Computed values

rev-vdW-DF2 predicts that CH2CHCH2 on the (111) surface of copper has a closest C(ads)–Cu(surf) contact of 2.10 Å, a max. C-H bond length (adsorbate) of 1.10 Å and a longest carbon-carbon bond length in the adsorbate of 1.42 Å.